Simulation summary

CaAgMgSi2 (I-4m2) / mBEEF / DOS within ~0.2 eV of E_F: 0.186 states/eV per atom
PbGeCl2I2 (P-1), on the lattice of SnPbCl2I2 / r2SCAN+rVV10 (remark: without LO-TO splitting) / highest Γ-point phonon frequency: 286 cm^-1
Ga₃Tl₂P₃S₃ (Pm, No. 6), in the Tl₂In₃P₃S₃ lattice / HSE06 hybrid DFT / average nearest-neighbor distance: 2.408 Å / average distance from the Ga site to its 4 nearest neighbors: 2.437 Å
chalcopyrite zinc tin phosphide (I4̄2d, No. 122), +0.8% uniaxial deformation along [001] / GGA-PBEsol / minimum optical phonon frequency ω_min at the Γ point (imaginary modes negative): 79.97 cm^-1
Ti2N2O (I4/mmm) / r2SCAN meta-GGA / Hill shear modulus: 46.53 GPa / E_Hill: 128.6 GPa / second-order elastic constant C11: 225.1 GPa / second-order elastic constant C12: 187.4 GPa / second-order elastic constant C13: 136.6 GPa
InAuSe₂ (R3m, No. 160) / PET-MAD-S 1.6 (machine-learned potential) / E_form: -0.20 eV per atom
BiSbOS₂ (P4/nmm, No. 129), +1.5% biaxial strain parallel to (001) / rVV10 / cell volume per atom: 22.2 Å^3/atom
Ir6Pb5Ge (R32) / GGA-PBEsol / B_0: 148 GPa
SrNaTeI (R3m, No. 160) / PET-OMAD-S (machine-learned potential) / E_form: -1.49 eV per atom
VTiI₆ (P3̄1m, No. 162) / HSE06+D3(BJ) (remark: not the ground state) / largest atomic spin magnetic moment: 2.506 μB
WFe2Ni (P4/mmm), at 2.5 GPa / EAM (force field) (remark: doubtful: it relaxed to a cell whose proportions differ from the given one's by over 8%) / minimum optical phonon frequency ω_min at the Γ point (imaginary modes negative): 110.0 cm^-1
AlW₂Ti₃ (P4/mmm, No. 123) / BEEF-vdW / cell volume per atom: 16.2 Å^3/atom
MoN₂F₄ (P1̄, No. 2), under 2 GPa pressure / HSE06 hybrid DFT / computed band gap E_g: 2.09 eV
Ca2LaTaO6 (P21/c) / r2SCAN meta-GGA / hole effective mass (harmonic mean over directions): 3.144 m_0
HfNa₂Cs₂Se₃S (P1, No. 1) / rev-vdW-DF2 (remark: doubtful: it includes the strain energy of another functional's geometry) / E_form: -1.32 eV per atom
Zn4S2SeTe (I-42m) / GGA-PBEsol / minimum optical phonon frequency ω_min at the Γ point (imaginary modes negative): 72.14 cm^-1
Zn₅Ag₃ (Cmmm, No. 65) / MACE-MPA-0 (machine-learned potential) (remark: doubtful: it relaxed to a cell whose proportions differ from the given one's by over 8%; without LO-TO splitting) / highest Γ-point phonon frequency: 151 cm^-1
ScYNaKTe₄ (P2/m, No. 10) / PET-MAD-S 1.6+D3(BJ) (machine-learned potential) / isotropic aggregate V_S: 2.112 km/s / Debye temperature from elastic constants: 220.4 K
AsPO2F6 (P-1), at 8 GPa / HSE06+D3(BJ) / computed E_g^dir: 7.756 eV
CdZnBe₂Se₄ (Pm, No. 6) / GGA-PBEsol / isotropic aggregate V_S: 2.514 km/s / Debye temperature from elastic constants: 304.6 K
AuCu₂AsSe₄ (I4̄2m, No. 121) / DFT-LDA (remark: doubtful: the cell and its end members may not have kept one structure) / mixing enthalpy with respect to I4̄2m Cu₃AsSe₄ and I4̄2m Au₃AsSe₄: -0.929 meV atom⁻¹
lithium peroxide (P6̄2m, No. 189), under 3 GPa pressure / r2SCAN meta-GGA / ΔV/V_0: -3.358 %
BeMgGe₂As₄ (I4̄, No. 82) / PBEsol+D3 / conduction-band effective mass: 0.19 m_0
Al6PAs5 (P-4m2), at 2 GPa / r2SCAN+rVV10 / computed band gap E_g: 1.63 eV
B₄AsP₃ (Cm, No. 8) / HSE06 hybrid DFT / Γ-point frequency of the computational cell's topmost phonon branch: 813.4 cm^-1 / mixing enthalpy with respect to P63mc BAs and P63mc BP: 13.51 meV atom⁻¹
Hf2RuAl3 (R-3m) / LAK / cell volume per atom: 17.0 Å^3/atom
CuScBaTe₃ (Cmcm, No. 63) / GGA-PBEsol / minimum optical phonon frequency ω_min at the Γ point (imaginary modes negative): 40.44 cm^-1
ordered ZnS₀.₅Te₀.₅ (P3m1, No. 156), +3% uniaxial deformation along [112̄0] / PBE0-1/3 / computed E_g^dir: 2.413 eV / strain energy: 4.856 meV atom⁻¹ / uniaxial stress σ (positive in tension): 2.112 GPa
BiCaBaBr (R3̄m, No. 166) / TPSS / hole effective mass (harmonic mean over directions): 1.420 m_0
Ga3B4As7 (R3m) / GGA-PBEsol / E_form: 0.05 eV per atom
Al₃NPAs (P3m1, No. 156) / GGA-PBEsol / B_0: 95 GPa
Sr2ZnAgP2 (P-6m2) / r2SCAN-L / DOS within ~0.2 eV of E_F: 0.572 states/eV per atom